Simulation summary

## orthorhombic Y2CaGe4O12 in Cmme, No. 67
r²SCAN results
electron mass (along a): 0.44 m_e
electron mass (along c): 0.45 m_e
electron mass (along b): 0.47 m_e

## Rb2MgMnH6 in P-3m1
r²SCAN results
electron mass (in the ab plane): 3.8 m_e
electron mass (along c): 2.0 m_e

## tetragonal C8H16Cu4I4S4 in P4/n, No. 85
r²SCAN+rVV10 results
electron mass (in the ab plane): 0.48 m_e
electron mass (along c): 2.2 m_e

## orthorhombic Li2Na2B2O5 in Cmcm, No. 63
r²SCAN results
electron mass (along a): 0.40 m_e
electron mass (along c): 0.70 m_e
electron mass (along b): 0.75 m_e

## monoclinic TiMg3SrN4 in Cm, No. 8
r²SCAN results
electron mass (along b): 1.0 m_e
electron mass (at 20° from [101]): 2.4 m_e
electron mass (at 6° from [10−1]): 2.8 m_e

## rhombohedral InNa2KF6 in R3, No. 146
r²SCAN results
electron mass (in the ab plane): 0.65 m_e
electron mass (along c): 0.66 m_e

## monoclinic MgSr3Si2O8 in C2/c, No. 15
r²SCAN results
electron mass (at 11° from the normal to the bc plane): 0.43 m_e
electron mass (along b): 0.45 m_e
electron mass (at 11° from c): 0.49 m_e

## anticotunnite Li2S
r²SCAN results
electron mass (along a): 0.61 m_e
electron mass (along b): 0.72 m_e
electron mass (along c): 2.0 m_e

## C14H20Br2O2 in P21/c
r²SCAN+rVV10 results
electron mass (at 2° from the normal to the ab plane): 2.5 m_e
electron mass (at 2° from a): 6.8 m_e

## monoclinic CeLi2K2Se4 in C2/m, No. 12
r²SCAN+rVV10 results
electron mass (along b): 24 m_e

## monoclinic C12H16B2Mg in P21/c, No. 14
r²SCAN+rVV10 results
electron mass (along b): 2.2 m_e
electron mass (at 2° from the normal to the bc plane): 13 m_e
electron mass (at 2° from c): 38 m_e

## tetragonal Zn4TeSe2S in I-42m, No. 121
r²SCAN results
electron mass (in the ab plane): 0.15 m_e
electron mass (along c): 0.14 m_e

## orthorhombic RbHClF in Ima2, No. 46
r²SCAN results
electron mass (along a): 0.48 m_e
electron mass (along b): 0.48 m_e
electron mass (along c): 0.49 m_e

## monoclinic ScPaSr2As4 in P2/m, No. 10
r²SCAN+rVV10 results
electron mass (at 3° from [101]): 0.30 m_e
electron mass (along b): 0.37 m_e
electron mass (at 6° from [10−1]): 1.6 m_e

## trigonal Zn2NaCsP2 in P-3m1, No. 164
r²SCAN results
electron mass (in the ab plane): 0.39 m_e
electron mass (along c): 0.90 m_e

## rhombohedral PaCe3Li3S8 in R-3m, No. 166
r²SCAN results
electron mass (in the ab plane): 3.4 m_e
electron mass (along c): 1.5 m_e